DFT results

tetragonal Cu15Sb4SiTe20 (I-4)
functional: r2SCAN
density ρ: 6.09 g/cm3
energy above the convex hull of competing phases: 7 meV per atom
cohesive energy of the solid: 3.07 eV per atom
DOS at E_F: 0.25 per eV per atom

tetragonal BaAg2SiTe4 (I-42m)
functional: r2SCAN+rVV10
density ρ: 5.86 g/cm3
energy above the convex hull of competing phases: 16 meV per atom
cohesive energy of the solid: 3.52 eV per atom

orthorhombic GdAlO3
functional: r2SCAN
density ρ: 7.45 g/cm3
energy above the convex hull of competing phases: -20 meV per atom
cohesive energy of the solid: 6.80 eV per atom
lab value: density 7.44 g/cm³ (perovskite)

hexagonal Hf4AlC3 (P63/mmc)
functional: r2SCAN
density ρ: 11.07 g/cm3
energy above the convex hull of competing phases: 0 meV per atom
cohesive energy of the solid: 7.43 eV per atom
DOS at E_F: 0.16 per eV per atom

Sr4Pt (Cmce)
functional: r2SCAN+rVV10
density ρ: 4.02 g/cm3
energy above the convex hull of competing phases: 1 meV per atom
cohesive energy of the solid: 3.21 eV per atom
DOS at E_F: 0.64 per eV per atom

Ca6Lu2O9 (P-3m1)
functional: r2SCAN
density ρ: 5.28 g/cm3
energy above the convex hull of competing phases: 34 meV per atom
cohesive energy of the solid: 6.12 eV per atom

Sc2NiSi6 (Cmmm)
functional: r2SCAN
density ρ: 3.77 g/cm3
energy above the convex hull of competing phases: 73 meV per atom
cohesive energy of the solid: 5.00 eV per atom
DOS at E_F: 0.26 per eV per atom

triclinic In2Ga3AlAs6 (P1)
functional: r2SCAN+rVV10
density ρ: 5.22 g/cm3
energy above the convex hull of competing phases: 10 meV per atom
cohesive energy of the solid: 3.47 eV per atom

orthorhombic PdS2
functional: r2SCAN+rVV10
density ρ: 4.95 g/cm3
energy above the convex hull of competing phases: -30 meV per atom
cohesive energy of the solid: 3.88 eV per atom
lab value: density 4.75 g/cm³

cubic Co2NbSn
functional: r2SCAN
density ρ: 9.36 g/cm3
energy above the convex hull of competing phases: 95 meV per atom
cohesive energy of the solid: 4.92 eV per atom
DOS at E_F: 0.35 per eV per atom
lab value: density 9.43 g/cm³ (AlCu2Mn type, X-ray density)

rhombohedral Al2GeSe4 (R-3m)
functional: r2SCAN+rVV10
density ρ: 4.26 g/cm3
energy above the convex hull of competing phases: 83 meV per atom
cohesive energy of the solid: 3.89 eV per atom

LiMoN2 (P63/mmc)
functional: r2SCAN
density ρ: 5.72 g/cm3
energy above the convex hull of competing phases: 98 meV per atom
cohesive energy of the solid: 4.84 eV per atom
DOS at E_F: 0.54 per eV per atom

tetragonal TlPb2BiTe4 (P4/mmm)
functional: r2SCAN
density ρ: 8.10 g/cm3
cohesive energy of the solid: 2.74 eV per atom
DOS at E_F: 0.183 per eV per atom

rhombohedral Sm2Th2UO10 (R-3m)
functional: r2SCAN
density ρ: 9.24 g/cm3
energy above the convex hull of competing phases: 8 meV per atom

monoclinic Ba2NiPtO6 (P21/m)
functional: r2SCAN+U
density ρ: 7.19 g/cm3
energy above the convex hull of competing phases: 6 meV per atom

triclinic SrPbAl4O2(BO3)4 (P-1)
functional: r2SCAN
density ρ: 3.66 g/cm3
energy above the convex hull of competing phases: 71 meV per atom
cohesive energy of the solid: 6.32 eV per atom

monoclinic KSbO2 (C2/c)
functional: r2SCAN
density ρ: 4.27 g/cm3
energy above the convex hull of competing phases: -38 meV per atom
cohesive energy of the solid: 3.90 eV per atom

monoclinic Ti5Sn2O12 (P21/m)
functional: r2SCAN+U+rVV10
density ρ: 2.93 g/cm3
energy above the convex hull of competing phases: 118 meV per atom

monoclinic SnHPO3 (Cc)
functional: r2SCAN
density ρ: 3.66 g/cm3
energy above the convex hull of competing phases: 1 meV per atom
cohesive energy of the solid: 4.55 eV per atom

tetragonal Ti2MoHg (P4/mmm)
functional: r2SCAN+rVV10
density ρ: 9.65 g/cm3
cohesive energy of the solid: 4.35 eV per atom
DOS at E_F: 0.747 per eV per atom

K4CuCl5 (C2/m)
functional: r2SCAN
density ρ: 2.17 g/cm3
energy above the convex hull of competing phases: 25 meV per atom
cohesive energy of the solid: 3.27 eV per atom

tetragonal perovskite SrNbO3 (I4/mcm)
functional: r2SCAN
density ρ: 5.79 g/cm3
energy above the convex hull of competing phases: 1 meV per atom
cohesive energy of the solid: 6.44 eV per atom
DOS at E_F: 0.25 per eV per atom

TiNiSi-type LaPtSn (Pnma)
functional: r2SCAN
density ρ: 10.35 g/cm3
energy above the convex hull of competing phases: 15 meV per atom
cohesive energy of the solid: 5.42 eV per atom
DOS at E_F: 0.67 per eV per atom

rhombohedral SbSiTe3 (R-3)
functional: r2SCAN+D4
density ρ: 5.40 g/cm3
energy above the convex hull of competing phases: -24 meV per atom